Simulation summary

With r2SCAN+rVV10, we obtain for the ZrB₂/o-ZrO₂/ZrB₂ stack in short circuit ((001)-oriented Pca2_1 film, Zr-terminated (0001) electrodes) (8 cation layers thick, AlB₂-type ZrB₂ strained to match the film, abrupt interfaces, single domain, polarization referenced to cubic fluorite) (remark: not checked against measurements; the film became distorted at an interface) a zero-field surface-normal polarization of the local structure at mid-thickness (cubic fluorite taken as P = 0) of 51.2 μC/cm², an electric displacement D at the film center of 50.1 μC/cm², a relative change in out-of-plane lattice spacing from bulk to film center at the same in-plane lattice of 0.2 % and an average out-of-plane polar cation–anion displacement in the bulk of 0.29 angstrom.
Calculations on the gas-phase dissociative electron attachment e⁻ + CrCp(NH2) → CrCp⁻ + NH2 with B2GP-PLYP-D3(BJ)//ωB97X-D3(BJ) (remark: not checked against measurements) yield a thermodynamic threshold (T = 0 K) of 2.78 eV.